Calculated properties

formula	space group	system	theory	remark	result
NaCaBiMoO6	P21	-	r2SCAN meta-GGA	-	volume 13.0 Å³ per atom
FeMn3 (0 0 1)	No. 47	-	r2SCAN meta-GGA	-	surface energy 1.74 J/m²
Lu2PbS4 (0 0 1)	No. 62	-	r2SCAN meta-GGA	-	adsorption energy of whole H2 in r2SCAN -0.17 eV
VBeCsO4 (1 1 0)	No. 216	-	r2SCAN meta-GGA	-	ionization potential 6.71 eV
FeTbSi	No. 129	compare: mixture	DFT-LDA	4f moments left out	largest moment on an atom in LDA 0.00 μB
Al3Ni3Si4	No. 229	-	r2SCAN meta-GGA	-	net moment 0.00 μB per atom
Zn2AsI	Pna21	-	r2SCAN+rVV10	-	shear modulus 18 GPa; Young's modulus 48 GPa
WTa3CsSi8N16	No. 187	-	r2SCAN meta-GGA	-	shear modulus 50 GPa; Young's modulus 128 GPa
ZrHfBa2N4	No. 51	-	r2SCAN meta-GGA	-	energy of formation -1.55 eV per atom
Mo6Ta3RbSi18N36	No. 174	-	r2SCAN meta-GGA	-	net moment 0.00 μB per atom
Cu13Be3Ge2	P-6m2	-	r2SCAN meta-GGA	-	net moment 0.00 μB per atom
Zr2Ge2SbTe	No. 99	-	r2SCAN meta-GGA	-	energy of formation -0.75 eV per atom
BiSc3B4O12	No. 146	-	r2SCAN meta-GGA	-	bulk modulus 141 GPa
BeBCN3	No. 176	-	HSE06 hybrid DFT	-	computed band gap 3.22 eV
SO3	R-3c	-	evGW0 from r2SCAN	-	least direct gap by evGW0 4.17 eV
SrNaKTeI2	No. 72	-	r2SCAN+rVV10	-	net moment 0.00 μB per atom